Relaxed structures from a DFT study of the reaction Ge-Ge + H2 → Ge-H + H-Ge of one molecule with one Ge-Ge bond in amorphous GeSe

They can include metastable forms, forms that only their symmetry keeps from distorting, and reference structures, such as a clean host or a free molecule. Many lattices were held, and may come from another functional. Learned potentials proposed many of the starting structures, and made any amorphous part.

A cell of the film with the gas or its products, at a minimum along the reaction's path (52 Ge, 2 H and 52 Se atoms), relaxed in r2SCAN+rVV10:
106
Lattice="14.1155 0.3093 -0.1191 0.3107 13.9028 0.3472 -0.1155 0.3459 13.9422" pbc="T T T"
Se 3.846 12.877 0.313
Ge 12.976 8.287 0.466
Se 11.082 13.832 0.472
Ge 9.562 7.183 0.67
Ge 10.94 2.237 0.85
Se 4.388 5.176 0.903
Se 11.717 6.247 0.941
Se 0.527 10.846 0.864
Se 6.749 0.673 1.116
Se 0.965 7.186 1.403
Ge 5.477 11.538 1.564
Ge 13.212 2.332 1.823
Se 7.74 6.085 1.751
Ge 7.025 3.118 1.886
Se 9.493 9.25 1.886
Ge 3.972 9.595 2.079
Ge 1.801 13.406 2.157
Se 2.957 1.548 2.329
Ge 11.776 9.498 2.304
Ge 1.53 9.302 2.41
Ge 9.803 12.702 2.424
Se 0.255 4.025 2.518
Ge 9.375 2.683 2.635
Se 4.829 7.704 3.279
Se 11.896 11.654 3.275
Ge 6.782 12.897 3.345
Se 13.554 0.708 3.551
Se 9.801 0.667 3.83
Ge 5.377 2.889 3.793
Se 10.527 4.38 3.843
Ge 4.483 0.411 3.918
Se 3.147 11.939 3.892
Ge 2.021 2.843 4.244
Se 12.49 8.079 4.253
Se 3.785 4.546 4.364
Ge 0.489 8.996 4.686
Se 7.43 10.008 4.671
Se 7.192 3.588 5.188
Ge 5.575 8.602 5.339
Ge 13.859 2.388 5.353
Ge 11.322 2.993 5.672
Se 9.089 7.085 5.822
Ge 10.735 9.329 5.78
Se 14.121 11.239 5.826
Ge 7.729 1.039 5.893
Se 1.969 7.578 5.86
Se 3.58 1.144 6.06
Ge 2.274 11.628 6.06
Ge 6.729 6.866 6.732
Ge 4.003 9.991 6.768
Ge 7.635 10.827 6.89
Se 13.906 0.482 6.997
Ge 5.964 4.469 7.139
Se 12.155 4.981 7.089
Se 9.407 12.465 7.103
Se 9.559 2.219 7.324
Se 5.522 11.831 7.295
Se 2.398 5.009 7.708
Ge 10.03 5.99 7.763
Ge 2.607 13.441 7.768
Se 12.033 9.099 7.88
Ge 0.795 6.853 7.989
Ge 8.352 4.195 8.075
Se 6.481 0.645 8.269
Ge 8.286 9.323 8.764
Se 6.426 7.808 8.964
Ge 13.874 1.798 9.073
Ge 10.373 7.989 9.174
Ge 3.26 9.716 9.199
Ge 8.515 13.038 9.292
Se 2.149 1.795 9.409
Ge 12.264 3.777 9.467
Se 1.099 10.937 9.566
Ge 5.546 2.596 9.8
Ge 2.008 4.104 9.834
Ge 12.102 12.473 10.045
Se 2.357 7.719 10.239
Se 7.719 4.007 10.41
Se 8.265 10.989 10.508
Se 14.022 5.101 10.626
Se 10.18 14.189 10.566
Se 4.568 11.113 10.669
Se 13.701 14.096 11.129
Se 3.9 4.599 11.248
Ge 2.428 12.537 11.222
Se 5.606 0.754 11.442
Ge 11.045 7.051 11.397
Ge 0.745 9.224 11.36
H 2.396 1.471 11.834
Ge 12.49 9.088 11.924
Ge 8.681 2.698 12.24
Se 11.888 11.364 12.249
Se 8.944 7.921 12.331
Ge 5.69 9.484 12.333
H 2.168 1.398 12.55
Se 10.686 3.871 12.8
Ge 8.849 14.03 12.841
Ge 1.936 10.7 12.963
Se 6.792 3.817 13.423
Ge 4.664 1.507 13.53
Ge 3.257 3.842 13.513
Ge 6.276 6.345 13.56
Se 3.596 9.033 13.702
Se 0.107 1.748 13.879
Ge 0.693 4.176 13.883
Se 6.851 11.033 13.888

A cell of the film after the reaction (52 Ge, 2 H and 52 Se atoms), relaxed in r2SCAN+rVV10:
106
Lattice="14.1155 0.3093 -0.1191 0.3107 13.9028 0.3472 -0.1155 0.3459 13.9422" pbc="T T T"
Se 3.897 12.598 0.33
Ge 12.908 8.337 0.478
Se 11.294 13.89 0.532
Ge 9.524 7.166 0.669
Ge 11.071 2.307 0.819
Se 4.245 5.311 0.826
Se 0.428 10.834 0.838
Se 11.668 6.246 0.931
Se 6.866 0.52 1.16
Se 0.853 7.217 1.5
Ge 13.389 2.556 1.626
Ge 5.505 11.287 1.62
Se 7.575 6.108 1.754
Ge 7.176 3.577 1.867
Se 9.405 9.17 1.973
Ge 3.888 9.458 2.082
Se 2.989 1.536 2.155
Ge 1.666 13.489 2.211
Ge 1.439 9.346 2.435
Ge 11.702 9.464 2.361
Ge 9.871 12.735 2.37
Ge 9.473 2.77 2.576
Se 0.308 4.186 2.598
Se 4.685 7.573 3.315
Se 11.874 11.603 3.344
Ge 6.771 12.772 3.335
Se 13.587 0.867 3.384
Ge 5.436 2.873 3.608
Ge 4.473 0.385 3.802
Se 9.765 0.73 3.787
Se 3.019 12.053 3.849
Se 10.583 4.41 3.892
Ge 2.023 2.905 3.982
Se 3.816 4.49 4.31
Se 12.465 8.083 4.3
Ge 0.435 9.062 4.729
Se 7.353 9.844 4.673
Se 7.187 3.564 5.129
Ge 14.056 2.555 5.24
Ge 5.482 8.479 5.367
Ge 7.753 1.042 5.732
Ge 11.399 2.92 5.655
Se 1.892 7.557 5.83
Ge 10.656 9.252 5.821
Se 8.998 6.969 5.875
Se 14.114 11.286 5.923
Se 3.693 1.164 5.973
Ge 2.266 11.713 6.08
Ge 3.929 9.96 6.72
Ge 6.641 6.747 6.787
Ge 7.586 10.727 6.866
Se 0.037 0.378 7.124
Ge 5.932 4.313 7.133
Se 9.344 12.381 7.062
Se 12.121 4.907 7.197
Se 9.539 2.13 7.262
Se 5.489 11.753 7.262
Se 2.158 4.794 7.529
Ge 9.96 5.886 7.821
Ge 2.791 13.52 7.795
Ge 0.631 6.752 7.854
Se 11.965 9.031 7.907
Ge 8.317 4.049 8.086
Se 6.419 0.584 8.169
Ge 8.215 9.249 8.76
Se 6.359 7.728 8.996
Ge 3.132 9.715 9.132
Ge 13.943 1.817 9.199
Ge 10.292 7.921 9.195
Ge 8.459 12.984 9.25
Ge 12.256 3.754 9.581
Se 1.078 11.072 9.556
Ge 2.052 4.152 9.765
Ge 5.561 2.209 9.893
Ge 12.008 12.47 10.034
Se 2.112 1.824 10.065
Se 2.103 7.75 10.097
Se 7.654 3.771 10.396
Se 8.182 10.94 10.475
Se 10.097 14.172 10.539
Se 14.056 5.241 10.611
Se 4.508 10.986 10.663
Se 3.914 4.983 10.974
Se 13.644 14.034 11.136
Ge 0.584 9.298 11.26
Ge 2.479 12.492 11.303
Ge 10.991 7.047 11.437
Se 6.317 14.127 11.722
Ge 12.366 9.139 11.923
Ge 8.633 2.614 12.319
Se 8.867 7.898 12.349
Ge 5.533 9.284 12.334
Se 11.716 11.393 12.258
Se 10.583 3.904 12.771
Ge 1.824 10.645 12.941
Ge 8.967 13.922 12.911
Ge 2.82 4.563 13.102
H 4.149 2.06 13.325
H 3.258 3.08 13.308
Ge 5.019 0.782 13.449
Se 6.645 3.689 13.433
Ge 0.262 4.627 13.386
Ge 6.129 6.261 13.45
Se 0.265 2.104 13.626
Se 3.417 8.939 13.702
Se 6.817 10.691 13.921

A cell of the film after the gas was taken out (52 Ge and 52 Se atoms), relaxed in r2SCAN+rVV10:
104
Lattice="14.1155 0.3093 -0.1191 0.3107 13.9028 0.3472 -0.1155 0.3459 13.9422" pbc="T T T"
Se 11.042 13.808 0.443
Ge 12.96 8.268 0.486
Ge 9.584 7.127 0.682
Ge 11.006 2.194 0.816
Se 4.302 5.135 0.9
Se 0.479 10.835 0.868
Se 11.73 6.199 0.979
Se 6.738 0.749 1.076
Se 0.938 7.183 1.47
Ge 5.436 11.564 1.459
Ge 13.302 2.274 1.732
Ge 7.205 3.549 1.906
Se 7.692 6.11 1.873
Se 9.462 9.189 1.896
Ge 3.933 9.636 2.053
Ge 1.828 13.419 2.158
Se 2.988 1.553 2.306
Ge 11.751 9.469 2.329
Se 0.32 3.967 2.423
Ge 1.501 9.314 2.432
Ge 9.793 12.693 2.395
Ge 9.463 2.704 2.607
Ge 6.824 12.903 3.171
Se 4.809 7.751 3.252
Se 11.875 11.631 3.276
Se 13.603 0.71 3.537
Ge 5.469 2.922 3.661
Ge 4.545 0.394 3.848
Se 9.758 0.659 3.791
Se 10.643 4.342 3.865
Se 3.225 11.998 3.933
Ge 2.149 2.804 4.292
Se 12.499 8.099 4.296
Se 3.847 4.544 4.383
Ge 0.504 9.024 4.732
Se 7.436 10.024 4.656
Se 7.23 3.541 5.187
Ge 13.927 2.486 5.264
Ge 5.578 8.621 5.321
Ge 11.364 2.933 5.716
Se 9.123 7.081 5.8
Ge 10.751 9.332 5.829
Se 14.156 11.305 5.831
Ge 7.727 1.024 5.903
Se 1.965 7.55 5.865
Se 3.684 1.199 6.017
Ge 2.312 11.708 6.1
Ge 6.747 6.861 6.681
Ge 4.005 10.007 6.767
Ge 7.65 10.826 6.874
Ge 5.949 4.471 7.081
Se 12.17 4.946 7.122
Se 9.418 12.455 7.131
Se -0.002 0.367 7.157
Se 9.55 2.2 7.349
Se 5.542 11.819 7.323
Se 2.317 4.809 7.703
Ge 10.035 5.969 7.749
Ge 2.745 13.534 7.82
Se 12.063 9.054 7.918
Ge 8.344 4.188 8.048
Ge 0.772 6.748 7.969
Se 6.456 0.656 8.253
Ge 8.283 9.312 8.742
Se 6.435 7.78 8.921
Ge 13.88 1.82 9.229
Ge 10.358 7.963 9.175
Ge 3.221 9.715 9.18
Ge 8.469 13.031 9.296
Ge 12.267 3.838 9.544
Se 1.065 10.934 9.544
Ge 5.557 2.653 9.761
Ge 1.991 4.108 9.914
Ge 11.966 12.42 10.036
Se 2.044 1.774 10.113
Se 2.321 7.705 10.201
Se 7.724 4.045 10.395
Se 8.202 10.966 10.49
Se 14.005 5.255 10.612
Se 10.098 14.159 10.61
Se 4.516 11.106 10.677
Se 13.606 13.987 11.116
Se 3.941 4.688 11.219
Ge 0.681 9.198 11.31
Ge 2.383 12.491 11.27
Se 5.624 0.81 11.409
Ge 11.001 6.997 11.397
Ge 12.437 9.045 11.931
Ge 8.672 2.738 12.238
Ge 5.616 9.433 12.296
Se 11.808 11.309 12.254
Se 8.889 7.83 12.363
Se 10.729 3.834 12.767
Ge 8.708 14.077 12.899
Ge 1.852 10.642 12.957
Ge 3.262 3.806 13.419
Se 6.803 3.898 13.435
Ge 4.669 1.513 13.508
Ge 6.165 6.404 13.621
Se 3.532 9.011 13.699
Se 0.213 1.656 13.788
Ge 0.704 4.123 13.789
Se 6.811 10.966 13.839
Se 3.689 13.276 14.154

A cell of the film with the gas or its products, at a minimum along the reaction's path (52 Ge, 2 H and 52 Se atoms), relaxed in r2SCAN+rVV10:
106
Lattice="14.0335 0.3894 -0.0384 0.3853 14.0946 -0.0545 -0.0326 -0.0548 14.224" pbc="T T T"
Ge 8.598 1.087 -0.025
Se 0.355 7.622 0.035
Se 12.098 5.154 0.145
Ge 0.351 5.301 0.357
Ge 4.144 8.019 0.93
Se 8.78 5.872 1.121
Ge 4.268 11.906 1.126
Se 8.322 11.933 1.105
Ge 2.936 2.188 1.233
Se 6.556 8.315 1.42
Ge 10.435 11.062 1.855
Ge 6.394 10.701 2.005
Se 4.859 0.771 2.114
Se 12.939 1.752 2.181
Se 14.301 10.818 2.2
Se 8.214 1.996 2.344
Se 4.864 4.625 2.434
Ge 0.544 8.105 2.413
Ge 9.347 4.098 2.537
Se 1.217 4.657 2.467
Se 10.413 8.928 2.928
Ge 2.909 7.825 2.998
Ge 1.254 1.32 3.082
Ge 11.698 3.514 3.221
Se 11.322 12.773 3.215
Se 1.998 13.096 3.359
Ge 5.943 2.626 3.561
Ge 7.687 7.921 3.748
Se 3.534 9.997 3.728
Ge 13.314 5.294 3.869
Ge 3.806 5.898 4.226
Ge 12.98 11.277 4.175
Se 7.187 10.455 4.335
Ge 13.328 7.723 4.405
Se 8.349 4.838 4.6
Se 11.213 2.204 5.132
Ge 11.533 9.373 5.133
Ge 0.715 12.394 5.278
Se 5.633 7.126 5.353
Se 6.668 0.175 5.549
Ge 1.124 1.705 5.509
Ge 5.097 9.558 5.499
H 5.221 4.103 5.786
H 4.693 3.603 5.977
Se 0.225 4 5.956
Se 1.092 7.53 6.041
Ge 9.366 3.302 6.099
Ge 2.328 5.44 6.346
Se 3.274 1.468 6.413
Ge 9.624 11.411 6.539
Se 2.262 11.128 6.576
Se 13.753 0.55 6.687
Ge 8.048 1.368 7.011
Ge 5.767 12.724 6.977
Se 10.37 13.949 6.982
Se 8.807 8.052 7.081
Se 10.44 4.585 7.823
Se 6.585 4.946 7.901
Ge 4.452 9.036 8.011
Se 13.25 10.819 8.175
Se 7.721 11.579 8.226
Ge 8.626 6.009 8.301
Ge 7.038 9.228 8.361
Ge 2.511 12.374 8.615
Ge 10.974 11.15 8.692
Ge 2.775 0.874 8.806
Ge 3.613 6.001 8.801
Se 5.57 14.094 9.131
Ge 7.061 1.549 9.309
Se 0.439 3.43 9.26
Ge 10.723 13.535 9.337
Se 4.159 10.844 9.621
Se 3.84 3.721 9.781
Ge 0.391 11.801 9.847
Ge 6.202 3.822 10.046
Se 1.526 6.838 10.128
Ge 12.946 14.113 10.172
Ge 8.273 8.899 10.527
Ge 13.521 2.216 10.644
Se 5.343 7.293 10.553
Se 10.564 9.719 10.588
Se 8.616 0.431 10.739
Se 8.829 6.452 10.689
Ge 0.267 5.034 11.039
Se 11.415 3.303 11.289
Ge 6.665 5.641 11.784
Ge 11.866 5.725 11.879
Ge 3.274 8.01 11.861
Se 0.608 10.718 11.946
Ge 3.385 0.101 12.062
Se 12.08 13.966 12.418
Ge 9.455 11.349 12.547
Se 4.739 2.129 12.696
Se 7.719 9.529 12.682
Se 8.468 3.102 12.928
Se 1.615 3.964 12.939
Ge 0.185 1.906 13.063
Se 5.494 12.681 13.182
Se 3.899 6.247 13.564
Ge 13.433 12.294 13.726
Ge 11.782 2.468 13.794
Se 1.672 0.233 14.016
Se 3.514 9.926 13.99
Se 11.435 10.481 13.978
Ge 6.003 0.681 14.129
Ge 6.896 4.51 14.185

A cell of the film after the reaction (52 Ge, 2 H and 52 Se atoms), relaxed in r2SCAN+rVV10:
106
Lattice="14.0335 0.3894 -0.0384 0.3853 14.0946 -0.0545 -0.0326 -0.0548 14.224" pbc="T T T"
Ge 8.583 1.1 0.035
Se 0.476 7.519 0.201
Se 12.156 5.092 0.266
Ge 0.41 5.2 0.557
Ge 4.151 8.034 0.908
Se 8.853 5.862 1.003
Se 8.423 11.903 0.994
Ge 4.322 11.909 1.184
Ge 2.887 2.148 1.34
Se 6.586 8.325 1.369
Ge 10.536 11.042 1.765
Ge 6.489 10.707 1.93
Se 4.879 0.847 2.202
Se 12.995 1.694 2.204
Se 5.148 4.771 2.245
Se 0.392 10.357 2.293
Se 8.171 2.055 2.384
Ge 9.38 4.114 2.465
Ge 0.604 8.028 2.563
Se 1.243 4.619 2.728
Se 10.588 8.908 2.816
Ge 3.019 7.799 3.064
Se 11.412 12.75 3.132
Ge 1.25 1.33 3.225
Ge 11.693 3.462 3.161
Se 2.092 13.123 3.506
Ge 5.935 2.786 3.565
Ge 7.906 8.018 3.623
Se 3.664 9.977 3.764
Ge 13.225 5.232 4.005
Ge 4.412 6.082 4.073
Se 7.373 10.531 4.225
Ge 13.034 11.261 4.163
Ge 13.301 7.674 4.507
Se 8.53 4.937 4.558
Se 11.133 2.073 5
H 3.886 5.133 5.146
Ge 11.532 9.394 5.091
Ge 0.74 12.343 5.33
Se 6.005 7.286 5.359
H 2.306 4.584 5.463
Ge 5.309 9.689 5.494
Se 6.995 14.236 5.474
Ge 0.995 1.734 5.661
Ge 9.359 3.242 6.015
Se 13.666 4.204 6.183
Se 1.029 7.406 6.151
Se 3.168 1.759 6.549
Ge 9.654 11.446 6.514
Se 2.252 11.017 6.6
Se 13.748 0.453 6.79
Ge 1.683 5.149 6.77
Ge 8.011 1.347 6.949
Ge 5.782 12.679 7.002
Se 10.377 13.97 6.969
Se 8.937 8.017 7.069
Se 6.488 4.886 7.73
Se 10.345 4.43 7.857
Ge 4.564 9.01 7.98
Se 13.289 10.823 8.146
Ge 8.558 5.931 8.176
Se 7.77 11.58 8.225
Ge 7.142 9.211 8.327
Ge 2.552 12.342 8.584
Ge 3.392 5.837 8.687
Ge 11.016 11.149 8.654
Ge 2.789 0.868 8.874
Se 5.59 14.09 9.133
Ge 7.076 1.549 9.262
Ge 10.74 13.531 9.322
Se 0.504 3.39 9.403
Se 4.227 10.814 9.578
Ge 0.43 11.79 9.838
Se 3.823 3.676 9.853
Ge 6.196 3.834 9.92
Se 1.562 6.793 10.229
Ge 12.965 14.082 10.203
Se 5.404 7.318 10.464
Ge 8.361 8.829 10.477
Se 10.654 9.654 10.511
Se 8.872 6.371 10.555
Se 8.634 0.446 10.703
Ge 13.58 2.15 10.742
Ge 0.306 4.998 11.187
Se 11.477 3.259 11.366
Ge 6.707 5.632 11.653
Ge 3.389 8.039 11.792
Se 0.673 10.687 11.921
Ge 11.896 5.671 12.01
Ge 3.405 0.071 12.129
Ge 9.557 11.278 12.456
Se 12.116 13.917 12.461
Se 7.853 9.441 12.65
Se 4.743 2.12 12.716
Se 8.525 3.034 12.867
Se 1.665 3.914 13.082
Ge 0.226 1.855 13.159
Se 5.547 12.698 13.249
Se 3.961 6.292 13.498
Ge 13.511 12.234 13.725
Ge 11.807 2.394 13.84
Se 11.543 10.43 13.902
Ge 6.97 4.495 14.047
Se 3.494 9.974 14.036
Se 1.722 0.192 14.125
Ge 5.998 0.72 14.19

A cell of the film with the gas or its products, at a minimum along the reaction's path (52 Ge, 2 H and 52 Se atoms), relaxed in r2SCAN+rVV10:
106
Lattice="14.0916 0.0484 0.2731 0.0524 14.2498 0.4409 0.2779 0.4466 14.1601" pbc="T T T"
Se 6.08 2.164 0.349
Se 13.606 0.578 0.395
Se 2.907 1.495 0.403
Se 10.611 6.418 0.444
Ge 0.833 6.421 0.727
Ge 3.375 6.804 0.652
Ge 0.744 2.469 0.816
Se 8.636 13.579 1.01
Ge 8.093 3.374 1.174
Se 2.106 10.794 1.374
Se 11.436 3.385 1.691
Ge 8.822 1.128 2.042
Ge 3.398 8.904 2.147
Ge 4.535 1.579 2.43
Se 3.71 5.23 2.627
Se 5.626 9.744 2.611
Ge 8.572 11.692 2.587
Ge 6.083 6.388 2.653
Se 4.558 13.337 2.792
Ge 13.24 6.556 2.889
Se 12.719 8.878 2.947
Ge 11.018 1.48 3.1
Se 0.582 2.678 3.182
Se 0.79 13.165 3.164
Se 7.449 4.303 3.411
Se 8.973 7.992 3.373
Ge 11.568 4.855 3.538
Ge 13.33 0.684 3.705
Ge 6.63 12.87 3.838
Se 7.411 0.83 4.039
Ge 9.33 5.761 4.125
Se 10.405 12.574 4.114
Se 2.398 8.436 4.375
Se 0.291 5.92 4.713
Ge 3.318 6.104 5.03
Ge 5.84 9.297 4.955
Se 5.833 6.791 5.123
Se 3.21 0.765 5.257
Se 10.415 2.091 5.326
Ge 12.124 8.878 5.272
Ge 8.336 9.257 5.352
Ge 12.845 3.898 5.493
Ge 1.419 13.32 5.461
Ge 10.387 10.67 5.601
Se 13.467 0.262 6.043
Se 13.919 10.314 6.039
Ge 3.672 9.632 6.14
Se 6.301 12.185 6.145
Ge 9.209 14.132 6.162
Ge 9.09 5.787 6.57
Ge 1.771 2.277 6.827
Ge 13.117 7.148 6.913
Ge 2.612 11.761 7.011
Se 11.415 5.258 7.208
Ge 4.445 13.443 7.187
Se 8.85 8.028 7.333
Se 3.781 3.588 7.772
Ge 7.606 4.139 7.845
Se 10.708 11.592 7.8
Se 7.24 0.766 7.883
Se 4.102 8.257 8.005
Ge 12.961 10.765 8.158
Ge 2.059 6.804 8.32
Se 1.723 0.545 8.655
Se 10.82 0.656 8.763
Ge 1.086 11.182 8.91
H 13.554 13.581 9.018
Se 13.562 3.638 9.185
H 12.889 13.381 9.293
Ge 5.011 14.462 9.423
Ge 9.527 4.002 9.497
Se 6.563 5.767 9.497
Ge 0.935 8.75 9.515
Se 12.592 8.78 9.461
Ge 8.637 0.652 9.719
Se 5.329 11.994 9.837
Ge 11.511 2.661 9.856
Ge 2.998 3.774 9.978
Ge 1.017 2.229 10.155
Ge 8.747 9.712 10.445
Se 10.303 6.022 10.518
Se 2.758 6.02 10.6
Ge 8.227 7.2 10.72
Se 8.386 2.619 11.268
Ge 0.859 11.983 11.298
Se 4.593 2.638 11.377
Ge 6.499 4.286 11.566
Se 8.786 13.009 11.575
Ge 6.586 12.101 11.797
Ge 1.215 9.557 11.864
Ge 13.647 1.135 12.181
Se 11.639 2.356 12.204
Se 7.013 9.824 12.234
Se 12.932 13.158 12.155
Se 10.558 9.529 12.27
Se 3.567 9.554 12.339
Se 2.547 13.337 12.251
Ge 12.11 7.489 12.489
Se 7.63 6.731 13.111
Ge 9.588 5.084 13.379
Ge 3.592 11.655 13.537
Ge 4.373 3.969 13.645
Se 0.786 4.801 13.55
Se 5.667 12.798 13.881
Se 13.966 8.721 13.975
Ge 8.996 8.748 14.125

A cell of the film with the gas or its products, at a minimum along the reaction's path (52 Ge, 2 H and 52 Se atoms), relaxed in r2SCAN+rVV10:
106
Lattice="14.0916 0.0484 0.2731 0.0524 14.2498 0.4409 0.2779 0.4466 14.1601" pbc="T T T"
Se 6.082 2.195 0.319
Se 13.613 0.621 0.401
Se 2.896 1.587 0.409
Se 10.567 6.473 0.495
Ge 0.733 6.478 0.773
Ge 3.259 6.814 0.793
Ge 0.72 2.52 0.86
Se 8.691 13.671 0.901
Ge 8.051 3.401 1.204
Se 2.102 10.842 1.387
Se 11.503 3.389 1.703
Ge 8.857 1.162 2.005
Ge 3.241 8.913 2.264
Ge 4.56 1.584 2.425
Ge 8.546 11.7 2.372
Se 5.505 9.694 2.619
Se 3.513 5.224 2.748
Ge 5.917 6.318 2.703
Se 4.524 13.346 2.754
Ge 13.134 6.655 2.933
Ge 11.028 1.501 3.132
Se 12.771 9.015 3.073
Se 0.58 2.707 3.231
Se 8.859 7.836 3.266
Se 0.803 13.19 3.266
Se 7.314 4.233 3.446
Ge 11.508 4.87 3.549
Ge 6.637 12.86 3.71
Ge 13.338 0.705 3.81
Se 7.383 0.827 3.932
Se 10.361 12.485 3.953
Ge 9.224 5.647 4.118
Se 2.274 8.559 4.56
Se 0.212 5.972 4.734
Ge 5.78 9.219 4.931
Se 3.3 0.858 5.247
Ge 3.116 6.153 5.152
Se 5.687 6.75 5.167
Ge 8.232 9.129 5.193
Se 10.368 2.142 5.332
Ge 12.117 9.035 5.384
Ge 10.168 10.598 5.404
Ge 12.787 3.929 5.513
Ge 1.513 13.399 5.537
Se 6.422 12.22 6.056
Ge 9.132 14.115 6.113
Se 13.578 0.353 6.171
Ge 3.725 9.69 6.202
Se 13.528 10.806 6.317
Ge 9.042 5.752 6.558
Ge 1.854 2.354 6.848
Ge 13.114 7.236 6.944
Ge 2.833 11.857 7.02
Ge 4.625 13.548 7.124
Se 11.395 5.365 7.198
Se 8.724 7.997 7.236
Se 9.906 11.393 7.642
Se 7.47 0.724 7.822
Se 3.839 3.74 7.771
Ge 7.611 4.081 7.848
Se 4.084 8.382 8.126
Ge 12.165 10.997 8.244
Ge 1.995 6.995 8.336
H 0.254 12.128 8.473
Se 11.085 0.483 8.728
Se 1.847 0.62 8.683
Ge 5.103 0.356 8.921
Ge 1.483 11.363 8.993
Se 13.624 3.654 9.12
H 12.459 12.219 9.116
Ge 9.58 3.882 9.44
Se 6.626 5.714 9.531
Ge 0.843 9.007 9.45
Se 12.471 9.005 9.527
Ge 8.875 0.482 9.65
Ge 11.61 2.577 9.754
Se 5.317 12.151 9.866
Ge 3.022 3.944 9.96
Ge 1.113 2.331 10.148
Ge 8.875 9.581 10.413
Se 10.38 5.845 10.566
Se 2.685 6.167 10.606
Ge 8.339 7.087 10.723
Se 8.484 2.424 11.175
Se 4.574 2.797 11.416
Ge 1.175 12.108 11.364
Se 8.93 12.823 11.497
Ge 6.667 4.173 11.562
Ge 6.679 12.027 11.763
Ge 1.229 9.658 11.868
Se 13.179 13.264 11.938
Se 6.975 9.7 12.017
Se 11.706 2.346 12.119
Ge 13.759 1.215 12.17
Se 3.577 9.562 12.359
Se 10.522 9.56 12.372
Ge 12.077 7.554 12.535
Se 2.733 13.45 12.495
Se 7.641 6.637 13.081
Ge 9.642 5.048 13.457
Se 0.753 4.857 13.59
Ge 3.724 11.63 13.62
Ge 4.365 4.066 13.718
Se 5.882 12.651 13.932
Se 13.943 8.791 13.96
Ge 8.871 8.72 14.115

A cell of the film after the reaction (52 Ge, 2 H and 52 Se atoms), relaxed in r2SCAN+rVV10:
106
Lattice="14.0916 0.0484 0.2731 0.0524 14.2498 0.4409 0.2779 0.4466 14.1601" pbc="T T T"
Se 13.577 0.614 0.402
Se 2.868 1.57 0.411
Se 6.053 2.21 0.354
Se 10.58 6.45 0.48
Ge 3.305 6.845 0.695
Ge 0.769 6.481 0.773
Ge 0.694 2.516 0.851
Se 8.655 13.661 0.947
Ge 8.06 3.408 1.192
Se 2.098 10.874 1.378
Se 11.441 3.411 1.714
Ge 8.809 1.168 2.031
Ge 3.305 8.946 2.177
Ge 4.515 1.604 2.436
Ge 8.542 11.719 2.456
Ge 5.987 6.368 2.638
Se 5.55 9.75 2.608
Se 3.607 5.255 2.681
Se 4.513 13.364 2.761
Ge 13.173 6.642 2.949
Ge 10.983 1.519 3.131
Se 12.743 8.986 3.052
Se 0.548 2.701 3.224
Se 0.745 13.194 3.217
Se 8.922 7.947 3.33
Se 7.37 4.298 3.422
Ge 11.524 4.89 3.56
Ge 13.282 0.709 3.771
Ge 6.61 12.881 3.753
Se 7.354 0.848 3.981
Se 10.367 12.543 4.011
Ge 9.261 5.735 4.13
Se 2.301 8.514 4.414
Se 0.22 5.978 4.772
Ge 5.781 9.298 4.938
Ge 3.247 6.164 5.093
Se 5.763 6.799 5.101
Se 3.216 0.791 5.262
Se 10.351 2.14 5.345
Ge 8.254 9.217 5.272
Ge 12.114 9.005 5.364
Ge 12.797 3.94 5.524
Ge 10.239 10.663 5.493
Ge 1.407 13.369 5.499
Se 13.474 0.314 6.124
Se 6.341 12.195 6.074
Ge 9.135 14.148 6.135
Ge 3.635 9.632 6.151
Se 13.749 10.614 6.226
Ge 9.037 5.802 6.573
Ge 1.766 2.299 6.838
Ge 13.087 7.226 6.96
Ge 2.661 11.804 6.972
Ge 4.502 13.462 7.147
Se 11.377 5.344 7.214
Se 8.747 8.046 7.291
Se 10.246 11.549 7.724
Se 3.788 3.611 7.767
Se 7.411 0.757 7.862
Ge 7.595 4.129 7.853
Se 4.005 8.123 7.922
Ge 12.52 11.039 8.19
Ge 1.877 6.821 8.373
Se 1.662 0.536 8.641
Se 11.043 0.534 8.737
H 13.134 12.231 8.941
Ge 1.778 11.086 9.139
Se 13.602 3.688 9.182
Ge 5.143 14.491 9.377
Ge 9.562 3.936 9.453
Se 6.588 5.736 9.542
Ge 0.847 8.849 9.544
Se 12.522 9.098 9.563
Ge 8.839 0.526 9.681
H 3.174 10.776 9.737
Ge 11.579 2.614 9.786
Se 5.549 12.065 9.832
Ge 3.012 3.817 9.969
Ge 1.057 2.257 10.142
Ge 8.795 9.643 10.45
Se 10.343 5.927 10.546
Se 2.69 6.046 10.612
Ge 8.283 7.134 10.739
Se 8.462 2.489 11.2
Ge 1.002 12.039 11.302
Se 4.59 2.709 11.417
Ge 6.614 4.192 11.571
Se 8.967 12.912 11.588
Ge 6.728 12.087 11.838
Ge 1.218 9.602 11.917
Se 13.05 13.207 12.004
Se 11.663 2.336 12.146
Ge 13.701 1.17 12.172
Se 6.998 9.767 12.178
Se 2.668 13.388 12.303
Se 10.507 9.549 12.358
Ge 12.078 7.543 12.537
Se 3.564 9.519 12.452
Se 7.622 6.669 13.101
Ge 9.617 5.068 13.423
Se 0.734 4.859 13.596
Ge 3.662 11.669 13.573
Ge 4.342 4.041 13.688
Se 5.783 12.763 13.924
Se 13.922 8.787 14.001
Ge 8.877 8.744 14.133
